Calculated properties

[HSE06 (partly with r²SCAN force constants) + T-matrix and Boltzmann transport] 3C-SiC in F-43m, In on Si's site, charge -1, no free-carrier scattering, 1e20 defects/cm³ (remark: the same calculation in r2SCAN missed its lab check on dopants that give free carriers; the defect's scattering is probably a little low; from a small supercell, whose images affect the defect strongly): mean phonon-defect scattering rate from the force-constant change alone (2 THz) = 0.028 ns⁻¹, mean phonon-defect scattering rate from the force-constant change alone (3 THz) = 0.16 ns⁻¹, mean phonon-defect scattering rate from the force-constant change alone (4 THz) = 0.70 ns⁻¹, mean phonon-defect scattering rate from the force-constant change alone (6 THz) = 11 ns⁻¹, mean phonon-defect scattering rate from the force-constant change alone (8 THz) = 87 ns⁻¹, mean phonon-defect scattering rate from the force-constant change alone (12 THz) = 38 ns⁻¹
[r²SCAN + T-matrix and Boltzmann transport] bixbyite In2O3 in No. 206, magnesium substituting for indium (MgIn), 1 × 10²⁰ cm⁻³ defects in the +1 charge state on C2 indium sites, excluding phonon scattering by free carriers (remark: this method missed its lab check on dopants that give free carriers; the defect's scattering is probably a little low): mean phonon-defect scattering rate from the force-constant change alone (0.5 THz) = 0.048 ns⁻¹, mean phonon-defect scattering rate from the force-constant change alone (1 THz) = 0.77 ns⁻¹, mean phonon-defect scattering rate from the force-constant change alone (1.5 THz) = 4.4 ns⁻¹, mean phonon-defect scattering rate from the force-constant change alone (2 THz) = 18 ns⁻¹, mean phonon-defect scattering rate from the force-constant change alone (3 THz) = 65 ns⁻¹, mean phonon-defect scattering rate from the force-constant change alone (4 THz) = 71 ns⁻¹
[PBEsol (partly with r²SCAN force constants) + T-matrix and Boltzmann transport] sapphire (Al2O3), tantalum substituting for aluminum (TaAl), +2 charge state, 1 × 10²⁰ defects per cm³, excluding phonon scattering by free carriers (remark: the same calculation in r2SCAN missed its lab check on dopants that give free carriers; the defect's scattering is probably a little low): mean phonon-defect scattering rate from the force-constant change alone (2 THz) = 0.48 ns⁻¹, mean phonon-defect scattering rate from the force-constant change alone (3 THz) = 2.7 ns⁻¹, mean phonon-defect scattering rate from the force-constant change alone (4 THz) = 10 ns⁻¹, mean phonon-defect scattering rate from the force-constant change alone (6 THz) = 140 ns⁻¹, mean phonon-defect scattering rate from the force-constant change alone (8 THz) = 140 ns⁻¹, mean phonon-defect scattering rate from the force-constant change alone (12 THz) = 170 ns⁻¹
[PBEsol (partly with r²SCAN force constants) + T-matrix and Boltzmann transport] wurtzite BeO in No. 186, lithium in an interstitial position (Li_i), +1 charge state, 1 × 10²⁰ defects per cm³, excluding phonon scattering by free carriers (remark: the same calculation in r2SCAN missed its lab check on dopants that give free carriers; the defect's scattering is probably a little low): mean phonon-defect scattering rate from the force-constant change alone (3 THz) = 0.092 ns⁻¹, mean phonon-defect scattering rate from the force-constant change alone (4 THz) = 0.32 ns⁻¹, mean phonon-defect scattering rate from the force-constant change alone (6 THz) = 1.7 ns⁻¹, mean phonon-defect scattering rate from the force-constant change alone (8 THz) = 5.8 ns⁻¹, mean phonon-defect scattering rate from the force-constant change alone (12 THz) = 51 ns⁻¹, mean phonon-defect scattering rate from the force-constant change alone (16 THz) = 87 ns⁻¹
[r²SCAN + T-matrix and Boltzmann transport] Ge-I, zinc in an interstitial position (Zn_i), 1 × 10²⁰ neutral defects per cubic centimeter (remark: this method missed its lab check; sensitive to a small gap between the defect's levels): mean phonon-defect scattering rate from the force-constant change alone (0.5 THz) = 0.040 ns⁻¹, mean phonon-defect scattering rate from the force-constant change alone (1 THz) = 0.66 ns⁻¹, mean phonon-defect scattering rate from the force-constant change alone (1.5 THz) = 6.7 ns⁻¹, mean phonon-defect scattering rate from the force-constant change alone (2 THz) = 72 ns⁻¹, mean phonon-defect scattering rate from the force-constant change alone (3 THz) = 33 ns⁻¹, mean phonon-defect scattering rate from the force-constant change alone (4 THz) = 30 ns⁻¹
[PBEsol (partly with r²SCAN force constants) + T-matrix and Boltzmann transport] wurtzite AlN in P63mc, Co on Al's site, charge -1, 3 unpaired electrons, no free-carrier scattering, 1e20 defects/cm³ (remark: the same calculation in r2SCAN missed its lab check on dopants that give free carriers; the defect's scattering is probably a little low; leaves out scattering by the defect's spin or reorientation): mean phonon-defect scattering rate from the force-constant change alone (2 THz) = 0.21 ns⁻¹, mean phonon-defect scattering rate from the force-constant change alone (3 THz) = 1.1 ns⁻¹, mean phonon-defect scattering rate from the force-constant change alone (4 THz) = 4.0 ns⁻¹, mean phonon-defect scattering rate from the force-constant change alone (6 THz) = 87 ns⁻¹, mean phonon-defect scattering rate from the force-constant change alone (8 THz) = 83 ns⁻¹, mean phonon-defect scattering rate from the force-constant change alone (12 THz) = 68 ns⁻¹
[r²SCAN + T-matrix and Boltzmann transport] C in No. 227, platinum substitutional (PtC), defect density 1e20 cm-3, -1 charge state, 3 unpaired spins, electron-phonon scattering not included (remark: this method missed its lab check on dopants that give free carriers; leaves out scattering by the defect's spin or reorientation): mean phonon-defect scattering rate from the force-constant change alone (4 THz) = 0.20 ns⁻¹, mean phonon-defect scattering rate from the force-constant change alone (6 THz) = 1.1 ns⁻¹, mean phonon-defect scattering rate from the force-constant change alone (8 THz) = 3.8 ns⁻¹, mean phonon-defect scattering rate from the force-constant change alone (12 THz) = 41 ns⁻¹, mean phonon-defect scattering rate from the force-constant change alone (16 THz) = 190 ns⁻¹, mean phonon-defect scattering rate from the force-constant change alone (24 THz) = 110 ns⁻¹
[r²SCAN + T-matrix and Boltzmann transport] cubic BAs in No. 216, fluorine substituting for arsenic (FAs), defect charge +1, spin moment 1 μB, off-site F configuration, n_def = 1×10²⁰ cm⁻³, scattering by free carriers excluded (remark: this method missed its lab check on dopants that give free carriers; leaves out scattering by the defect's spin or reorientation): mean phonon-defect scattering rate from the force-constant change alone (1.5 THz) = 2.8 ns⁻¹, mean phonon-defect scattering rate from the force-constant change alone (2 THz) = 180 ns⁻¹, mean phonon-defect scattering rate from the force-constant change alone (3 THz) = 37 ns⁻¹, mean phonon-defect scattering rate from the force-constant change alone (4 THz) = 120 ns⁻¹, mean phonon-defect scattering rate from the force-constant change alone (6 THz) = 90 ns⁻¹, mean phonon-defect scattering rate from the force-constant change alone (8 THz) = 91 ns⁻¹
[HSE06 (partly with r²SCAN force constants) + T-matrix and Boltzmann transport] zinc-blende InAs in F-43m, Sn on As's site, charge -1, no free-carrier scattering, 1e20 defects/cm³ (remark: the same calculation in r2SCAN missed its lab check on dopants that give free carriers; the defect's scattering is probably a little low): mean phonon-defect scattering rate from the force-constant change alone (0.5 THz) = 0.029 ns⁻¹, mean phonon-defect scattering rate from the force-constant change alone (1 THz) = 0.92 ns⁻¹, mean phonon-defect scattering rate from the force-constant change alone (1.5 THz) = 43 ns⁻¹, mean phonon-defect scattering rate from the force-constant change alone (2 THz) = 28 ns⁻¹
[r²SCAN + T-matrix and Boltzmann transport] wurtzite ZnO in P63mc, Bi on Zn's site, charge +1, no free-carrier scattering, 1e20 defects/cm³ (remark: this method missed its lab check on dopants that give free carriers; the defect's scattering is probably a little low): mean phonon-defect scattering rate from the force-constant change alone (1.5 THz) = 39 ns⁻¹, mean phonon-defect scattering rate from the force-constant change alone (2 THz) = 150 ns⁻¹, mean phonon-defect scattering rate from the force-constant change alone (3 THz) = 52 ns⁻¹, mean phonon-defect scattering rate from the force-constant change alone (4 THz) = 34 ns⁻¹
[PBEsol (partly with r²SCAN force constants) + T-matrix and Boltzmann transport] zinc-blende InP in F-43m, Si on P's site, charge -1, no free-carrier scattering, 1e20 defects/cm³ (remark: the same calculation in r2SCAN missed its lab check on dopants that give free carriers; the defect's scattering is probably a little low; the change in the bonds probably reaches beyond the atoms calculated): mean phonon-defect scattering rate from the force-constant change alone (0.5 THz) = 0.0077 ns⁻¹, mean phonon-defect scattering rate from the force-constant change alone (1 THz) = 0.22 ns⁻¹, mean phonon-defect scattering rate from the force-constant change alone (1.5 THz) = 7.9 ns⁻¹, mean phonon-defect scattering rate from the force-constant change alone (2 THz) = 24 ns⁻¹, mean phonon-defect scattering rate from the force-constant change alone (3 THz) = 1.1 ns⁻¹
[HSE06 (partly with r²SCAN force constants) + T-matrix and Boltzmann transport] zinc-blende GaSb in No. 216, hydrogen substituting for antimony (HSb), q = -2, H relaxed off-site to a vacancy–interstitial-like geometry, no electron–phonon scattering, defect density 1e20 cm⁻³ (remark: the same calculation in r2SCAN missed its lab check on dopants that give free carriers; the defect's scattering is probably a little low; from a small supercell, whose images affect the defect strongly; rough, as an atom is too loosely held to be harmonic): mean phonon-defect scattering rate from the force-constant change alone (0.5 THz) = 1.1 ns⁻¹, mean phonon-defect scattering rate from the force-constant change alone (1 THz) = 200 ns⁻¹, mean phonon-defect scattering rate from the force-constant change alone (1.5 THz) = 110 ns⁻¹, mean phonon-defect scattering rate from the force-constant change alone (2 THz) = 100 ns⁻¹, mean phonon-defect scattering rate from the force-constant change alone (3 THz) = 140 ns⁻¹
[r²SCAN + T-matrix and Boltzmann transport] zinc-blende Ge0.5Si0.5 in No. 216, manganese substituting for germanium (MnGe), ordered structure, neutral charge state, 3 unpaired electrons, defect concentration 1×10²⁰ cm⁻³ (remark: this method missed its lab check; leaves out scattering by the defect's spin or reorientation; rough, as its electronic state depends on the k-points; the real, disordered material conducts heat much less well): mean phonon-defect scattering rate from the force-constant change alone (0.5 THz) = 0.36 ns⁻¹, mean phonon-defect scattering rate from the force-constant change alone (1 THz) = 11 ns⁻¹, mean phonon-defect scattering rate from the force-constant change alone (1.5 THz) = 270 ns⁻¹, mean phonon-defect scattering rate from the force-constant change alone (2 THz) = 160 ns⁻¹, mean phonon-defect scattering rate from the force-constant change alone (3 THz) = 110 ns⁻¹, mean phonon-defect scattering rate from the force-constant change alone (4 THz) = 80 ns⁻¹
[r²SCAN + T-matrix and Boltzmann transport] diamond cubic Si in No. 227, zinc in an interstitial position (Zn_i), q = +1, 1 unpaired spin, defect density 1e20 cm⁻³, without phonon-carrier scattering (remark: this method missed its lab check on dopants that give free carriers; leaves out scattering by the defect's spin or reorientation): mean phonon-defect scattering rate from the force-constant change alone (1 THz) = 0.016 ns⁻¹, mean phonon-defect scattering rate from the force-constant change alone (1.5 THz) = 0.088 ns⁻¹, mean phonon-defect scattering rate from the force-constant change alone (2 THz) = 0.33 ns⁻¹, mean phonon-defect scattering rate from the force-constant change alone (3 THz) = 5.5 ns⁻¹, mean phonon-defect scattering rate from the force-constant change alone (4 THz) = 41 ns⁻¹, mean phonon-defect scattering rate from the force-constant change alone (6 THz) = 24 ns⁻¹
[r²SCAN + T-matrix and Boltzmann transport] wurtzite GaN, erbium substituting for gallium (ErGa), 1 × 10²⁰ neutral defects per cubic centimeter (remark: this method missed its lab check): mean phonon-defect scattering rate from the force-constant change alone (1 THz) = 0.14 ns⁻¹, mean phonon-defect scattering rate from the force-constant change alone (1.5 THz) = 0.79 ns⁻¹, mean phonon-defect scattering rate from the force-constant change alone (2 THz) = 2.9 ns⁻¹, mean phonon-defect scattering rate from the force-constant change alone (3 THz) = 31 ns⁻¹, mean phonon-defect scattering rate from the force-constant change alone (4 THz) = 79 ns⁻¹, mean phonon-defect scattering rate from the force-constant change alone (6 THz) = 19 ns⁻¹
[PBEsol (partly with r²SCAN force constants) + T-matrix and Boltzmann transport] β-Ga2O3 in C2/m, Hf on Ga's site, octahedral Ga site, charge +1, no free-carrier scattering, 1e20 defects/cm³ (remark: the same calculation in r2SCAN missed its lab check on dopants that give free carriers; the defect's scattering is probably a little low): mean phonon-defect scattering rate from the force-constant change alone (1.5 THz) = 0.66 ns⁻¹, mean phonon-defect scattering rate from the force-constant change alone (2 THz) = 3.7 ns⁻¹, mean phonon-defect scattering rate from the force-constant change alone (3 THz) = 44 ns⁻¹, mean phonon-defect scattering rate from the force-constant change alone (4 THz) = 52 ns⁻¹, mean phonon-defect scattering rate from the force-constant change alone (6 THz) = 33 ns⁻¹
[PBEsol (partly with r²SCAN force constants) + T-matrix and Boltzmann transport] zinc-blende BN, copper in an interstitial position (Cu_i), -1 charge state, 1 × 10²⁰ defects per cm³, excluding phonon scattering by free carriers (remark: the same calculation in r2SCAN missed its lab check on dopants that give free carriers; the defect's scattering is probably a little low; from a small supercell, whose images affect the defect strongly): mean phonon-defect scattering rate from the force-constant change alone (3 THz) = 0.52 ns⁻¹, mean phonon-defect scattering rate from the force-constant change alone (4 THz) = 1.9 ns⁻¹, mean phonon-defect scattering rate from the force-constant change alone (6 THz) = 15 ns⁻¹, mean phonon-defect scattering rate from the force-constant change alone (8 THz) = 150 ns⁻¹, mean phonon-defect scattering rate from the force-constant change alone (12 THz) = 210 ns⁻¹, mean phonon-defect scattering rate from the force-constant change alone (16 THz) = 190 ns⁻¹
[PBEsol (partly with r²SCAN force constants) + T-matrix and Boltzmann transport] B1 MgO, fluorine in an interstitial position (F_i), -1 charge state, 1 × 10²⁰ defects per cm³, excluding phonon scattering by free carriers (remark: the same calculation in r2SCAN missed its lab check on dopants that give free carriers; the defect's scattering is probably a little low): mean phonon-defect scattering rate from the force-constant change alone (2 THz) = 520 ns⁻¹, mean phonon-defect scattering rate from the force-constant change alone (3 THz) = 560 ns⁻¹, mean phonon-defect scattering rate from the force-constant change alone (4 THz) = 290 ns⁻¹, mean phonon-defect scattering rate from the force-constant change alone (6 THz) = 330 ns⁻¹, mean phonon-defect scattering rate from the force-constant change alone (8 THz) = 150 ns⁻¹, mean phonon-defect scattering rate from the force-constant change alone (12 THz) = 220 ns⁻¹
[HSE06 (partly with r²SCAN force constants) + T-matrix and Boltzmann transport] beta-Si3N4 in No. 176, magnesium in an interstitial position (Mg_i), +2 charge state, 1 × 10²⁰ defects per cm³, excluding phonon scattering by free carriers (remark: the same calculation in r2SCAN missed its lab check on dopants that give free carriers; the defect's scattering is probably a little low; this method makes the pure crystal's conductivity far too high; rough, as an atom is too loosely held to be harmonic): mean phonon-defect scattering rate from the force-constant change alone (2 THz) = 0.48 ns⁻¹, mean phonon-defect scattering rate from the force-constant change alone (3 THz) = 5.7 ns⁻¹, mean phonon-defect scattering rate from the force-constant change alone (4 THz) = 5.5 ns⁻¹, mean phonon-defect scattering rate from the force-constant change alone (6 THz) = 14 ns⁻¹, mean phonon-defect scattering rate from the force-constant change alone (8 THz) = 37 ns⁻¹, mean phonon-defect scattering rate from the force-constant change alone (12 THz) = 51 ns⁻¹
[HSE06 (partly with r²SCAN force constants) + T-matrix and Boltzmann transport] zinc-blende BP in F-43m, H on P's site, neutral, H relaxed off the site, 1e20 defects/cm³ (remark: the same calculation in r2SCAN missed its lab check; from a small supercell, whose images affect the defect strongly): mean phonon-defect scattering rate from the force-constant change alone (1.5 THz) = 0.24 ns⁻¹, mean phonon-defect scattering rate from the force-constant change alone (2 THz) = 0.89 ns⁻¹, mean phonon-defect scattering rate from the force-constant change alone (3 THz) = 15 ns⁻¹, mean phonon-defect scattering rate from the force-constant change alone (4 THz) = 120 ns⁻¹, mean phonon-defect scattering rate from the force-constant change alone (6 THz) = 170 ns⁻¹, mean phonon-defect scattering rate from the force-constant change alone (8 THz) = 150 ns⁻¹
[r²SCAN + T-matrix and Boltzmann transport] ZnInGaO4 in No. 160, cobalt substituting for gallium (CoGa), ordered structure, neutral charge state, 2 unpaired electrons, defect concentration 1×10²⁰ cm⁻³ (remark: this method missed its lab check; leaves out scattering by the defect's spin or reorientation; the real, disordered material conducts heat much less well): mean phonon-defect scattering rate from the force-constant change alone (0.5 THz) = 0.0018 ns⁻¹, mean phonon-defect scattering rate from the force-constant change alone (1 THz) = 0.024 ns⁻¹, mean phonon-defect scattering rate from the force-constant change alone (1.5 THz) = 0.11 ns⁻¹, mean phonon-defect scattering rate from the force-constant change alone (2 THz) = 0.38 ns⁻¹, mean phonon-defect scattering rate from the force-constant change alone (3 THz) = 15 ns⁻¹, mean phonon-defect scattering rate from the force-constant change alone (4 THz) = 7.3 ns⁻¹
[PBEsol (partly with r²SCAN force constants) + T-matrix and Boltzmann transport] cubic AlP, magnesium substituting for aluminum (MgAl), -1 charge state, 1 × 10²⁰ defects per cm³, excluding phonon scattering by free carriers (remark: the same calculation in r2SCAN missed its lab check on dopants that give free carriers; the defect's scattering is probably a little low): mean phonon-defect scattering rate from the force-constant change alone (1 THz) = 0.067 ns⁻¹, mean phonon-defect scattering rate from the force-constant change alone (1.5 THz) = 0.39 ns⁻¹, mean phonon-defect scattering rate from the force-constant change alone (2 THz) = 1.9 ns⁻¹, mean phonon-defect scattering rate from the force-constant change alone (3 THz) = 76 ns⁻¹, mean phonon-defect scattering rate from the force-constant change alone (4 THz) = 63 ns⁻¹, mean phonon-defect scattering rate from the force-constant change alone (6 THz) = 36 ns⁻¹
[HSE06 (partly with r²SCAN force constants) + T-matrix and Boltzmann transport] baddeleyite-type HfO2, lithium in an interstitial position (Li_i), +1 charge state, 1 × 10²⁰ defects per cm³, excluding phonon scattering by free carriers (remark: the same calculation in r2SCAN missed its lab check on dopants that give free carriers; the defect's scattering is probably a little low; the host's anharmonic force constants fit less well than usual; rough, as an atom is too loosely held to be harmonic): mean phonon-defect scattering rate from the force-constant change alone (1.5 THz) = 0.81 ns⁻¹, mean phonon-defect scattering rate from the force-constant change alone (2 THz) = 3.1 ns⁻¹, mean phonon-defect scattering rate from the force-constant change alone (3 THz) = 31 ns⁻¹, mean phonon-defect scattering rate from the force-constant change alone (4 THz) = 34 ns⁻¹, mean phonon-defect scattering rate from the force-constant change alone (6 THz) = 60 ns⁻¹, mean phonon-defect scattering rate from the force-constant change alone (8 THz) = 62 ns⁻¹
[r²SCAN + T-matrix and Boltzmann transport] monoclinic ZrO2, carbon substituting for zirconium (CZr), 1×10²⁰ cm⁻³ neutral defects, carbon relaxed off-site into a vacancy–interstitial-like configuration (remark: this method missed its lab check; the host's anharmonic force constants fit less well than usual): mean phonon-defect scattering rate from the force-constant change alone (1.5 THz) = 9.6 ns⁻¹, mean phonon-defect scattering rate from the force-constant change alone (2 THz) = 38 ns⁻¹, mean phonon-defect scattering rate from the force-constant change alone (3 THz) = 180 ns⁻¹, mean phonon-defect scattering rate from the force-constant change alone (4 THz) = 180 ns⁻¹, mean phonon-defect scattering rate from the force-constant change alone (6 THz) = 200 ns⁻¹, mean phonon-defect scattering rate from the force-constant change alone (8 THz) = 230 ns⁻¹